Calculated properties

a 3-atom Pt cluster on Ru(0001), with a quarter layer of O in hcp hollows (2×2), lowest form found, unreacted with the surface
functional: RPBE
remark: the same calculation in r2SCAN+rVV10 missed its lab check
cluster binding energy per atom vs. separated adatoms on the surface (positive = bound): 0.20 eV
E/atom above the bulk metal: 0.71 eV
binding energy per atom relative to free atoms (positive = bound): 4.11 eV

clean AlN(10-10) surface with an adsorbed Sn_2 cluster, putative global minimum, unreacted with the surface
functional: rev-vdW-DF2
remark: the same calculation in r2SCAN+rVV10 missed its lab check
cluster binding energy per atom vs. separated adatoms on the surface (positive = bound): 0.24 eV
energy to remove one atom from the cluster as an isolated adatom: 0.47 eV

Ru_3 on O-terminated TiN(111), O filling every site of the next N layer, putative global minimum, unreacted with the surface
functional: r2SCAN+rVV10
remark: this method missed its lab check; its magnetic state differs between methods; an idealized termination
cluster binding energy per atom vs. separated adatoms on the surface (positive = bound): 0.37 eV
E/atom above the bulk metal: 3.41 eV
binding energy per atom relative to free atoms (positive = bound): 3.26 eV

clean TaC(100) surface with an adsorbed Cu_5 cluster, putative global minimum, unreacted with the surface
functional: PBEsol
remark: the same calculation in r2SCAN+rVV10 missed its lab check
cluster binding energy per atom vs. separated adatoms on the surface (positive = bound): 0.79 eV
energy to remove one atom from the cluster as an isolated adatom: 1.08 eV
E/atom above the bulk metal: 0.67 eV
binding energy per atom relative to free atoms (positive = bound): 3.40 eV
fragmentation energy into adsorbed clusters of 3 and 2 atoms: 0.95 eV

aluminum cluster (n = 6) on a bare alpha-phase Al2O3(0001) substrate, putative global minimum, unreacted with the surface
functional: HSE06+D3(BJ)//r2SCAN+rVV10
remark: the same calculation in r2SCAN+rVV10 missed its lab check
cluster binding energy per atom vs. separated adatoms on the surface (positive = bound): 0.59 eV
binding energy per atom relative to free atoms (positive = bound): 3.31 eV
fragmentation energy into adsorbed clusters of 4 and 2 atoms: 1.52 eV

Mn_3 on clean Ge(100)-p(2×2) with buckled dimers, lowest-energy isomer located, incl. any surface reaction
functional: PBEsol
remark: the same calculation in r2SCAN+rVV10 missed its lab check; an atom lies within the surface; may include a change of the surface itself; it reacts with the surface, and a lower structure may well be missing
cluster binding energy per atom vs. separated adatoms on the surface (positive = bound): 0.43 eV

Cu_n cluster (n = 5) on Si0.5Ge0.5(100)-(2×1) precovered with one H per dimerized surface atom, putative global minimum, unreacted with the surface
functional: PBEsol
remark: the same calculation in r2SCAN+rVV10 missed its lab check; an atom lies within the surface; includes the cost of raising sunken adatoms to the surface; rests on an intact structure that is metastable against reacting with the surface
cluster binding energy per atom vs. separated adatoms on the surface (positive = bound): 0.54 eV
energy to remove one atom from the cluster as an isolated adatom: 0.84 eV

Al_6 on θ-TaN(0001) terminated by 1 ML NH at the next N sites, putative global minimum, unreacted with the surface
functional: RPBE
remark: the same calculation in r2SCAN+rVV10 missed its lab check; a lower flat form between the capping groups may have been missed; a cluster changed between flat and heaped in this method; the flat form may be barely stable, or a saddle; an idealized termination
cluster binding energy per atom vs. separated adatoms on the surface (positive = bound): -0.39 eV
energy to remove one atom from the cluster as an isolated adatom: -0.57 eV
E/atom above the bulk metal: 0.58 eV
binding energy per atom relative to free atoms (positive = bound): 2.58 eV
fragmentation energy into adsorbed clusters of 3 and 3 atoms: -0.17 eV

5-atom Cu cluster on the Ag(111) surface, putative global minimum, unreacted with the surface
functional: PBEsol
remark: the same calculation in r2SCAN+rVV10 missed its lab check
cluster binding energy per atom vs. separated adatoms on the surface (positive = bound): 0.45 eV
energy to remove one atom from the cluster as an isolated adatom: 0.68 eV
E/atom above the bulk metal: 0.87 eV
binding energy per atom relative to free atoms (positive = bound): 3.20 eV
fragmentation energy into adsorbed clusters of 3 and 2 atoms: 1.11 eV

a 5-atom Ni cluster on α-cristobalite SiO2(101) with 4.9 F per nm², lowest form found, unreacted with the surface
functional: PBEsol
remark: the same calculation in r2SCAN+rVV10 missed its lab check; an atom lies within the surface; includes the cost of raising sunken adatoms to the surface; a lower flat form between the capping groups may have been missed; the program warned about an electronic state; a cluster changed between flat and heaped in this method
cluster binding energy per atom vs. separated adatoms on the surface (positive = bound): 1.35 eV
energy to remove one atom from the cluster as an isolated adatom: 1.89 eV

Pt_6 cluster on the clean m-HfO2(-111) surface, putative global minimum, unreacted with the surface
functional: HSE06+D3(BJ)//r2SCAN+rVV10
remark: the same calculation in r2SCAN+rVV10 missed its lab check; rests on an intact structure that is metastable against reacting with the surface
cluster binding energy per atom vs. separated adatoms on the surface (positive = bound): 1.28 eV
binding energy per atom relative to free atoms (positive = bound): 4.06 eV
fragmentation energy into adsorbed clusters of 4 and 2 atoms: 1.40 eV

2-atom Ti cluster on the Cu(100) surface, putative global minimum, unreacted with the surface
functional: PBEsol
remark: the same calculation in r2SCAN+rVV10 missed its lab check
cluster binding energy per atom vs. separated adatoms on the surface (positive = bound): 0.45 eV
energy to remove one atom from the cluster as an isolated adatom: 0.90 eV
E/atom above the bulk metal: 1.24 eV
binding energy per atom relative to free atoms (positive = bound): 4.58 eV